PBEsol run on P at the coincidence interface of Rh(111) with N-terminated WC-type TaN(0001), one solute atom per 1.00 nm², matched at 16:13 surface cells, rotated by 13.9°, TaN strained by 1.5% and 1.5% (remark: the same calculation in r2SCAN missed its lab check; an idealized interface, with no sites tried inside the TaN; the fracture surfaces are metastable) finished: effect of solute on work of separation, per solute atom, Rice-Wang (positive = cohesion-enhancing, negative = embrittling), TaN-side fracture surface carrying the solute = -0.27 eV
RPBE run on P-doped Σ13 (510)[001] symmetric tilt grain boundary in bcc Mo, 1 solute atom per 0.76 nm² (remark: only its sign in r2SCAN was checked against measurements) finished: Rice-Wang strengthening energy per solute atom (positive = strengthening, negative = embrittling), solute in its most stable site on either fracture surface = -0.86 eV
RPBE run on manganese at the Σ5 (310)[001] symmetric tilt grain boundary in fcc copper, 1 solute atom per 0.81 nm² (remark: only its sign in r2SCAN was checked against measurements) finished: Rice-Wang strengthening energy per solute atom (positive = strengthening, negative = embrittling), solute in its most stable site on either fracture surface = 0.50 eV
rev-vdW-DF2 run on S substituting for Co at the coincidence interface of Si-terminated CoSi2(111) with two sheets of graphene, one solute atom per 1.10 nm², matched at 3:7 surface cells, rotated by 10.9°, graphene strained by 0.1% and 0.1% (remark: the same calculation in r2SCAN missed its lab check; an idealized interface, with no sites tried inside the graphene) finished: strengthening/embrittling energy per solute atom in the Rice-Wang model (solute on the cleaved graphene face, embrittling when negative) = 3.78 eV
PBEsol run on interfacial Sn in the Rh(111)/Al₂O₃(0001) coincidence interface (alpha polymorph of Al₂O₃, Al-terminated), solute coverage 1 atom per 0.75 nm², 3:1 coincidence cell, 30° rotation, Al₂O₃ strained -2.2% and -2.2% (remark: the same calculation in r2SCAN missed its lab check; an idealized interface, with no sites tried inside the Al2O3; the cell's two interfaces act on each other across the thin layer; a lower structure may exist; a lower, rearranged form isn't counted) finished: Rice-Wang strengthening energy per solute atom (positive = strengthening, negative = embrittling), solute remaining on the Rh surface = -1.21 eV
r²SCAN run on C at the Σ7 symmetric tilt GB with (321) boundary plane and [1̄11] rotation axis in fcc Ir, 1 solute atom per 0.83 nm² (remark: only its sign was checked against measurements) finished: Rice-Wang strengthening energy per solute atom (positive = strengthening, negative = embrittling), solute in its most stable site on either fracture surface = -1.16 eV, Δ(2γ_int), solute at its most stable site on either fracture surface = -0.22 J/m^2
PBEsol run on chlorine on W sites in the tetragonal WSi₂(110) / Ta-terminated WC-type TaN(0001) coincidence interface, solute coverage 1 atom per 0.71 nm², 4:9 coincidence cell, 0.2° rotation, TaN strained 3.1% and 2.3% (remark: the same calculation in r2SCAN missed its lab check; an idealized interface, with no sites tried inside the TaN; the conductor would break within itself first) finished: effect of solute on work of separation, per solute atom, Rice-Wang (positive = cohesion-enhancing, negative = embrittling), TaN-side fracture surface carrying the solute = -4.84 eV
PBEsol run on Mg at the (10-11)[1-210] symmetric tilt grain boundary in hcp Ru, one solute atom per 0.66 nm² (remark: only its sign in r2SCAN was checked against measurements) finished: Rice-Wang strengthening energy per solute atom (positive = strengthening, negative = embrittling), solute in its most stable site on either fracture surface = -1.78 eV
RPBE+D4 run on S substituting for Al at the coincidence interface of NiAl(110) with two sheets of graphene, one solute atom per 1.04 nm², matched at 9:20 surface cells, rotated by 30°, graphene strained by 0.8% and -1.2% (remark: the same calculation in r2SCAN missed its lab check; an idealized interface, with no sites tried inside the graphene) finished: effect of solute on work of separation, per solute atom, Rice-Wang (positive = cohesion-enhancing, negative = embrittling), NiAl-side fracture surface carrying the solute = -0.01 eV
r²SCAN run on N at the metal/ceramic-type coincidence boundary joining Rh(111) to the Si-terminated (111) face of 3C-SiC, solute coverage 1 atom per 0.75 nm², 4:3 coincidence cell, 30° rotation, SiC strained 0.7% and 0.7% (remark: this method missed its lab check; an idealized interface, with no sites tried inside the SiC; the conductor would break within itself first) finished: Rice-Wang strengthening energy per solute atom (positive = strengthening, negative = embrittling), solute remaining on the Rh surface = -1.16 eV, change in the Griffith work of interfacial separation due to the solute (solute on the Rh fracture surface) = -0.25 J/m^2
r²SCAN run on substitutional P on Ru sites at the RuAl(110)/3C-SiC(111) interface (Si-terminated SiC), solute coverage 1 atom per 1.64 nm², 13:20 coincidence cell, 16.1° rotation, SiC strained 0.8% and -1.3% (remark: this method missed its lab check; an idealized interface, with no sites tried inside the SiC; the host has moments that may be an artifact; includes a transfer of charge that parted faces wouldn't have) finished: effect of solute on work of separation, per solute atom, Rice-Wang (positive = cohesion-enhancing, negative = embrittling), SiC-side fracture surface carrying the solute = -1.53 eV, shift in the work of separation per unit interface area due to segregation, for cleavage leaving the solute on SiC = -0.15 J/m^2
RPBE run on S at the Σ11 (113)[11̄0] symmetric tilt grain boundary of fcc Rh, 1 solute atom per 0.84 nm² (remark: only its sign in r2SCAN was checked against measurements) finished: Rice-Wang strengthening energy per solute atom (positive = strengthening, negative = embrittling), solute in its most stable site on either fracture surface = -2.79 eV
r²SCAN run on Mo substituting for Rh at the Σ3 (112)[1-10] symmetric tilt grain boundary in CsCl-type RhAl, one solute atom per 0.87 nm² (remark: not checked against measurements) finished: Rice-Wang strengthening energy per solute atom (positive = strengthening, negative = embrittling), solute in its most stable site on either fracture surface = 0.77 eV, Δ(2γ_int), solute at its most stable site on either fracture surface = 0.14 J/m^2, free-surface segregation energy ΔE_seg^FS in RhAl, relative to the solute on a substitutional bulk site, for the most stable site on either fracture surface (negative = segregation favored) = 0.52 eV
RPBE run on Mg substituting for Al at the Σ3 (112)[1-10] symmetric tilt grain boundary in CsCl-type RuAl, one solute atom per 0.87 nm² (remark: not checked against measurements) finished: Rice-Wang strengthening energy per solute atom (positive = strengthening, negative = embrittling), solute in its most stable site on either fracture surface = -0.64 eV
r²SCAN run on S substituting for W at the (114)[1-10] symmetric tilt grain boundary in C11b WSi2, one solute atom per 0.82 nm² (remark: not checked against measurements; a lower, rearranged form isn't counted) finished: Rice-Wang strengthening energy per solute atom (positive = strengthening, negative = embrittling), solute in its most stable site on either fracture surface = -2.84 eV, Δ(2γ_int), solute at its most stable site on either fracture surface = -0.56 J/m^2, free-surface segregation energy ΔE_seg^FS in WSi₂, relative to the solute on a substitutional bulk site, for the most stable site on either fracture surface (negative = segregation favored) = -5.11 eV
RPBE run on In segregated to the coincidence interface between Cu(111) and Ru(0001), one solute atom per 0.72 nm², with Ru strained -2.7% and -2.7% to fit a 13:12 surface-cell match at 16.1° rotation (remark: the same calculation in r2SCAN missed its lab check; an idealized interface, with no sites tried inside the Ru; the conductor would break within itself first) finished: Rice-Wang strengthening energy per solute atom (positive = strengthening, negative = embrittling), solute remaining on the Ru surface = -0.76 eV